crystal	symmetry	case	method	surface formation energy [J m-2]
Na4AgCl5	R-3m, No. 166	(11-20)-oriented surface, film thickness 4.0 Å	PET-MAD-S 1.6 (machine-learned potential)	0.34